DFT results

When C36H12F4N4 (P-1, No. 2) is calculated with r2SCAN+rVV10, the electron density of states mass is 4.1 m_e, the effective density of conduction states at 300 K is 2.1e+20 per cm³, the distance to the next conduction band is 2.17 eV, the hole mass is 2.8 m_e, the hole density of states mass is 3.8 m_e and the effective density of valence states at 300 K is 1.9e+20 per cm³.